Calculated properties

germanium [Fd-3m, no. 227], ordered substitutional alloy with Pb occupying 1/16 of the Ge sites, F-43m Ge15Pb cell, zero net charge, (111)[11-2] shear deformation with all other strains free to relax by HSE06 on r²SCAN geometries (remark: on a coarse k-mesh that may miss the band edges) -> E_LUMO − E_HOMO at the r²SCAN σ_max (0 in case of carrier doping by the impurity) 0.00 eV
N(CH3)4⁺-assisted Ge–Si cleavage by aqueous OH⁻ in the Ge(OH)3-SiH3 model of SiGe, microsolvated by 3 additional H2O, c(preassociated etchant) = 1 mol/L, associative path by ωB97M-V/C-PCM//B3LYP-D4 (remark: this method missed its lab check) -> Gibbs free energy of the reactant complex relative to the separated reactants at 25 °C -16.7 kJ/mol, first transition-state free energy referenced to the reactants at infinite separation (germanium–oxygen bond formation, 25 °C) 6.6 kJ/mol, relative Gibbs energy of intermediate 1 (adduct, 25 °C, separated reactants = 0) -8.7 kJ/mol, G_rel(TS2) at 25 °C (Ge–Si bond rupture, isolated reactants = 0) 57.4 kJ/mol, ΔG of the second intermediate vs. separated reactants (bond broken, new group bound to the center, 25 °C) 55.7 kJ/mol, Gibbs free energy change at 25 °C from the isolated reactants to the third transition state (transfer of hydrogen) 64.2 kJ/mol